## hydrogenated amorphous silicon carbonitride (a-SiCN:H, 21 at.% H, Si46N32C26H28 cell), reaction Si-C + NH3 → Si-NH2 + H-C of one molecule with one Si-C bond, lowest value found among bonds of this type
rev-vdW-DF2 on r2SCAN+rVV10 geometries results
remark: barely checked against measurements; the glass is a bond-switching model; this glass's gap and easiest reactions may be those of defects; probably about 0.2 eV too low, to judge by coupled cluster on molecules
transition-state energy (relative to the free gas and the empty glass): 0.42 eV

## amorphous TiO2 with 4.1 OH per nm², reaction [C4H10O3P]* + Ru(tmm)(CO)3 → [C4H10O3P]Ru(tmm)(CO)2* + CO (Ru(tmm)(CO)3 = tricarbonyl(trimethylenemethane)ruthenium) at a full inhibitor layer of butylphosphonic acid (bound by BuPO3H2 + OH* → PC4H10O3* + H2O; 3.4 per nm²), less one molecule per cell,, 1.46 nm² cell
HSE06-D3(BJ)//r2SCAN+rVV10 results
remark: not checked against measurements; a lower path may exist; a spectator ligand has slipped on or left its metal; from a constrained structure, not a true saddle; one patch of a glass that a learned potential made; the constraint may raise the top; the reference layer relaxed to a lower form; the true top may be higher
transition-state energy (relative to the separated reactants): 1.41 eV
activation barrier (from the adsorbed state): 1.97 eV

## amorphous Al2O3 with 7.2 OH per nm², reaction O-H* + MoO2Cl2 → O-MoO2Cl* + HCl at a full inhibitor layer of dichlorodimethylsilane (bound by SiMe2Cl2 + H* → SiC2H6Cl* + HCl; 3.6 per nm²), 1.11 nm² cell
rev-vdW-DF2//r2SCAN+rVV10 results
remark: not checked against measurements; one patch of a glass that a learned potential made; the slab has a lower form
transition-state energy (relative to the separated reactants): 2.24 eV
activation barrier (from the adsorbed state): 2.61 eV
reaction energy (from the separated reactants to the adsorbed products): 1.99 eV
reaction energy (from the separated reactants to the separated products): 1.20 eV

## clean Ru(0001) surface, reaction HfCp2Cl2 → C10H9Cl2Hf* + H* (by C-H scission; HfCp2Cl2 = dichlorobis(cyclopentadienyl)hafnium) at a full inhibitor layer of aniline (bound by aniline → C6H6N* + ½ H2; 1.9 per nm²), A = 1.57 nm² per cell
rev-vdW-DF2//r2SCAN+rVV10 results
remark: not checked against measurements
transition-state energy (relative to the separated reactants): -0.28 eV
activation barrier (from the adsorbed state): 0.54 eV
shift of the transition-state energy by the inhibitor (inhibited less uninhibited surface, each at its best site): 1.32 eV
reaction energy (from the separated reactants to the adsorbed products): -0.76 eV

## clean Mo(110) surface, reaction SiH2(NEt2)2 → SiH(NEt2)2* + H* (SiH2(NEt2)2 = bis(diethylamino)silane) at a full inhibitor layer of butanethiol (bound by BuSH → C4H9S* + ½ H2; 5.9 per nm²), A = 1.54 nm² per cell
r2SCAN+rVV10 results
remark: not checked against measurements; a surface atom is drawn up, over an unknown barrier; from a constrained structure, not a true saddle
transition-state energy (relative to the separated reactants): 5.98 eV
activation barrier (from the adsorbed state): 6.50 eV

## clean W(110) surface, reaction [S]* + Ru(tmm)(CO)3 → [S]Ru(tmm)(CO)2* + CO (Ru(tmm)(CO)3 = tricarbonyl(trimethylenemethane)ruthenium) at a full inhibitor layer of butanethiol (bound by BuSH → C4H9* + S* + ½ H2; 2.7 per nm²), A = 1.48 nm² per cell
r2SCAN+rVV10 results
remark: not checked against measurements; from a constrained structure, not a true saddle
transition-state energy (relative to the separated reactants): 0.61 eV
activation barrier (from the adsorbed state): 1.21 eV

## Si44N62H26 model of a-SiN:H with 20% hydrogen content, reaction Si-N + H2S → Si-SH + H-N of one molecule with one Si-N bond, lowest value found among bonds of this type
PBE0-D3(BJ) on r2SCAN+rVV10 geometries results
remark: barely checked against measurements; the glass is a bond-switching model; probably about 0.2 eV too low, to judge by coupled cluster on molecules; includes a lasting rearrangement of the glass
transition-state energy (relative to the free gas and the empty glass): 0.01 eV

## amorphous CaMgSi2O6, reaction Mg-O + H2O → Mg-OH + H-O of one molecule with one Mg-O bond, mean over 3 typical bonds
r2SCAN+rVV10 results
remark: barely checked against measurements; a learned potential made the glass; probably about 0.2 eV too low, to judge by coupled cluster on molecules; the search is unsure in glasses with a metal; at some sites the attacked bond doesn't fully break
transition-state energy (relative to the free gas and the empty glass): 0.78 eV

## clean Pt(111) surface, reaction [C6H7N]* + Ru(tmm)(CO)3 → [C6H7N]Ru(tmm)(CO)2* + CO (Ru(tmm)(CO)3 = tricarbonyl(trimethylenemethane)ruthenium) at a full inhibitor layer of aniline (bound by aniline → aniline*; 1.8 per nm²), A = 1.67 nm² per cell
r2SCAN+rVV10 results
remark: not checked against measurements; a spectator ligand has slipped on or left its metal; an unconfirmed saddle
transition-state energy (relative to the separated reactants): -0.40 eV
activation barrier (from the adsorbed state): 0.36 eV

## clean (100)-oriented TiN surface, reaction Ru(EtCp)2 → C14H17Ru* + H* (by C-H scission, on the surface's metal atoms; Ru(EtCp)2 = bis(ethylcyclopentadienyl)ruthenium) at a full inhibitor layer of N,N-dimethylaniline (bound by PhNMe2 → C8H10N* + ½ H2; 2.2 per nm²), A = 1.78 nm² per cell
r2SCAN+rVV10 results
remark: not checked against measurements; a higher saddle may lie on the way
transition-state energy (relative to the separated reactants): 2.29 eV
shift of the transition-state energy by the inhibitor (inhibited less uninhibited surface, each at its best site): 1.97 eV

## bare Cu(111), reaction HfCl4 → HfCl3* + Cl* at a full inhibitor layer of 2,2,6,6-tetramethyl-3,5-heptanedione (enol) (bound by Hthd → C11H19O2* + ½ H2; 1.3 per nm²), 1.48 nm² cell
r2SCAN+rVV10 results
remark: not checked against measurements; an unconfirmed saddle; includes a rearrangement of the surface; the inhibitors move aside, over an unknown barrier
transition-state energy (relative to the separated reactants): -2.61 eV
shift of the transition-state energy by the inhibitor (inhibited less uninhibited surface, each at its best site): -1.50 eV

## model SiOCH: methylated a-SiO2, 2.8 Si-CH3 nm⁻², 1.4 OH nm⁻², reaction [C4H12NSi]* + Ru(dmbd)(CO)3 → [C4H12NSi]Ru(dmbd)(CO)2* + CO (Ru(dmbd)(CO)3 = tricarbonyl(2,3-dimethylbutadiene)ruthenium) at a full inhibitor layer of bis(dimethylamino)dimethylsilane (bound by SiMe2(NMe2)2 + H* → SiC4H12N* + C2H7N; 0.7 per nm²), A = 1.45 nm² per cell
optB88-vdW//r2SCAN+rVV10 results
remark: not checked against measurements; an unconfirmed saddle; one patch of a glass that a learned potential made; the slab may have a lower form
transition-state energy (relative to the separated reactants): 0.93 eV
activation barrier (from the adsorbed state): 1.76 eV

## a-Si3N4 with an areal density of 4.3 per nm² for NH2 and 4.3 per nm² for NH, reaction Ru(tmm)(CO)3 → Ru(tmm)(CO)2* + CO (Ru(tmm)(CO)3 = tricarbonyl(trimethylenemethane)ruthenium) at a full inhibitor layer of benzenethiol (bound by PhSH + NH2* → C6H5S* + NH3; 3.4 per nm²), A = 1.16 nm² per cell
r2SCAN+rVV10 results
remark: not checked against measurements; a higher saddle may lie on the way; from a constrained structure, not a true saddle; its edge-sharing tetrahedra may be unusually reactive; one patch of a glass that a learned potential made; the slab has a lower form
transition-state energy (relative to the separated reactants): 2.59 eV
activation barrier (from the adsorbed state): 3.09 eV
shift of the transition-state energy by the inhibitor (inhibited less uninhibited surface, each at its best site): 1.67 eV

## a-HfO2 (6.7 OH/nm²), reaction [C6H6N]* + HfCp2Me2 → Me* + [C6H6N]Hf(C5H5)2Me (HfCp2Me2 = bis(cyclopentadienyl)dimethylhafnium) at a full inhibitor layer of aniline (bound by aniline + OH* → C6H6N* + H2O; 4.2 per nm²), A = 1.19 nm² per cell
r2SCAN+rVV10 results
remark: not checked against measurements; one patch of a glass that a learned potential made
transition-state energy (relative to the separated reactants): 1.71 eV
activation barrier (from the adsorbed state): 2.38 eV
reaction energy (from the separated reactants to the adsorbed products): -0.54 eV
reaction energy (from the separated reactants to the separated products): 0.42 eV

## a-MoO3 with 4.1 OH/nm² (Mo native oxide model), reaction O-[C3H9Si]* + Hf(NMe2)4 → O-Hf(NMe2)3* + [C3H9Si]NMe2 (Hf(NMe2)4 = tetrakis(dimethylamido)hafnium) at a full inhibitor layer of (dimethylamino)trimethylsilane (bound by SiMe3(NMe2) + H* → SiC3H9* + C2H7N; 2.7 per nm²), A = 1.46 nm² per cell
optB88-vdW//r2SCAN+rVV10 results
remark: not checked against measurements; a structure isn't fully relaxed; from a constrained structure, not a true saddle; one patch of a glass that a learned potential made
transition-state energy (relative to the separated reactants): 1.17 eV
activation barrier (from the adsorbed state): 2.25 eV

## amorphous Ta2O5 with 4.7 OH per nm², reaction [C2H5O]* + Ru(EtCp)2 → EtCp* + [C2H5O]Ru(EtCp) (Ru(EtCp)2 = bis(ethylcyclopentadienyl)ruthenium) at a full inhibitor layer of ethanol (bound by EtOH + OH* → C2H5O* + H2O; 4.7 per nm²), 1.27 nm² cell
optB88-vdW//r2SCAN+rVV10 results
remark: not checked against measurements; from a constrained structure, not a true saddle; one patch of a glass that a learned potential made; the products lie above the transition state; the slab has a lower form
transition-state energy (relative to the separated reactants): 1.86 eV